PET-OMAD-S (machine-learned potential) predicts that BeHgGeSe4 in I-4 has a volume of 23.4 Å³/atom.